Computed values

Q: What does PBE give for TaNbC2 (R-3m) (+2.4% biaxial strain in the (0001) plane)?
A: The lattice constant a is 3.244 Å, the lattice parameter c is 15.28 Å, the density ρ is 10.66 g/cm3, the mean NN distance is 2.259 Å, the shortest Ta–X distance (X in the first shell) is 2.255 Å and the largest Ta–ligand distance in the first coordination shell is 2.255 Å.

Task: estimate the PBE+D3(BJ) result for trigonal Te (+3% biaxial strain parallel to (0001)).
Answer: perpendicular strain ε⊥ along the (0001) normal -2.336 %